DFT results

Formula, Symmetry, Case, measured, Theory, Remark, Result
monoclinic FeCl2 (iron(II) chloride), C2/m, under biaxial strain of +3% in the (001) plane, "unstrained FeCl2 (lawrencite, R-3m): density = 3.16 g/cm³ (specific gravity)", rev-vdW-DF2, not the ground state, unit-cell edge length a 6.399 Å; unit-cell parameter b 3.548 Å; c 6.045 Å; crystal density 3.283 g/cc; mean distance to the closest neighbouring atom 2.469 Å; shortest center-to-vertex distance in the Cl coordination polyhedron 2.469 Å
Cd7Sn, P4/mmm, +3% shear strain between [001] and [100], -, r2SCAN meta-GGA, -, computed energy band gap 0.00 eV
CaF2-type cobalt disilicide, -, -, "CoSi2 (Fm-3m): bulk modulus = 158 GPa (298 K, 660 Å film on Si(100), from fitted C11 and C12, Brillouin scattering)", DFT (PBE), -, K0 179 GPa
tetragonal BTiN2Cl, I-4m2, using the BZrN2Cl cell parameters, -, DFT (PBEsol), without LO-TO splitting, highest phonon wavenumber at q = 0 (without LO–TO splitting) 1465 cm^-1